DFT results

Compound; Space group; Method; Remark; Energy of mixing from Cu and Al in the Fm-3m structure [meV/atom]
AlCu; #123; PET-OMAD-S (machine-learned potential); doubtful: the cell and its end members may not have kept one structure; -175.1